First-principles data

| crystal | space group | system | method | remark | weakest principal silicon-29 hyperfine coupling [MHz] | middle principal silicon-29 HFC value by magnitude [MHz] | largest-magnitude principal value of the ²⁹Si hyperfine tensor [MHz] |
|---|---|---|---|---|---|---|---|
| 3C-SiC | #216 | Al–B complex (Al_Si–B_C), 3C polytype, charge -1, spin 1/2, about C3v symmetry, nucleus: Si with 4 C at 1.86 to 1.90 Å, 4.89 Å from the atom with the most spin, mean of 3 alike | HSE06 hybrid DFT | the isotropic part lacks core polarization | -4.85 | -5.05 | -9.00 |